Simulation summary

* Sc₂Zr₂N₃, (001) film, about 11 Å thick (on the ordered crystal's own axes): r²SCAN work function Φ 3.5 eV
* Nb₅Ir₄Rh(101) surface [P4/mmm], 8.4 Å film: r²SCAN work function Φ 4.2 eV
* FeIr₂Pt(100) surface [I4̄m2], 3.8 Å film: BLYP work function Φ 4.6 eV
* ErHCl [R3̄m], sheet, 2 layers: r2SCAN+D3(BJ) (remark: doubtful) work function Φ 4.0 eV